First-principles data

the gas-phase dissociative ionization e⁻ + n-C3F7 → C2F4⁺ + CF3 + 2 e⁻, parent molecule: heptafluoropropyl radical
functional: PBE0-D3(BJ)//ωB97X-D3(BJ)
remark: not checked against measurements
thermochemical threshold E_th(0 K): 11.41 eV

HBr* → Br* + H* on Si-terminated tetragonal WSi2(112)
functional: rev-vdW-DF2
remark: not checked against measurements
energy of reaction with all species adsorbed separately: -1.87 eV

elementary step TaI3* → TaI2* + I* on the N-terminated (10-11) surface of ε-phase TaN
functional: rev-vdW-DF2
remark: this method missed its lab check
E_TS − E_IS, with the adsorbed reactant as initial state: 0.03 eV

4H-SiC(0001), with one OH on each top Si atom, etch step (*C)3Si(OH) + HBr(g) → (*C)3SiBr + H2O(g) (HBr replacing OH), 0.98 nm² cell
functional: RPBE//r2SCAN+rVV10
remark: not checked against measurements; on the hexagonally stacked one of this polytype's two terraces
ΔE_ads prior to reaction (< 0 when bound): 0.05 eV
reaction energy ΔE_r (free reactants → free products): 0.67 eV
ΔE (separated reactants → adsorbed products): 0.59 eV
desorption energy E_des of the volatile product: 0.08 eV

the reaction Mo(N(CH3)2)* + H* → Mo* + HN(CH3)2* on Si-terminated tetragonal MoSi2(112)
functional: harmonic transition-state theory on optB88-vdW//rev-vdW-DF2
remark: the same calculation in rev-vdW-DF2 missed its lab check on barriers; the saddle is only one stage's, and another may be higher; DFT didn't follow the whole path
log10 of the forward rate coefficient in s⁻¹ per surface site at 200 °C, for unit coverages of the reactants: -3.3
log10 of the forward rate coefficient in s⁻¹ per surface site at 300 °C, for unit coverages of the reactants: -0.3
log10 of the forward rate coefficient in s⁻¹ per surface site at 400 °C, for unit coverages of the reactants: 1.8
log10 of the reverse rate coefficient in s⁻¹ per surface site at 300 °C, for unit coverages of the reacting species: 6.8

cubic Sc2O3 (Ia-3), H in an interstitial position, most stable configuration on the diffusion path
functional: DFT-HSE06
remark: not checked against measurements
lowest principal value of the defect elastic dipole, q = +1, Fermi energy at the valence-band maximum (expansion positive): 0.9 eV
middle eigenvalue of the elastic dipole tensor, charge state +1, E_F at the valence band maximum (positive for lattice expansion): 2.7 eV
P_1 in the +1 charge state for E_F = E_v (elastic dipole principal values ordered P_1 ≥ P_2 ≥ P_3, positive for dilatation of the crystal): 5.0 eV

F⁻-induced Si–Ge bond scission in the SiGe model cluster SiH2(OH)-GeH3 in water, 3 additional explicit H₂O, etchant at 1 mol L⁻¹, associative reaction path
functional: LC-ωPBE-D3(BJ)/SMD//B3LYP-D4
remark: this method missed its lab check; rough, as its top isn't a saddle; ωB97M-V's barriers for Ge and SiGe are far above those from measured etch rates
overall free-energy barrier ΔG‡ (25 °C, largest climb from the reactants or any earlier minimum): 59.1 kJ/mol
log10 of the Eyring rate constant per bond (s⁻¹) at 25 °C and 1 M etchant: 2.4

reaction SiF* + H* → HF* + Si* on Ru/Si-terminated CsCl-type RuSi(110)
functional: rev-vdW-DF2
remark: not checked against measurements
energy of reaction with all species adsorbed separately: 1.78 eV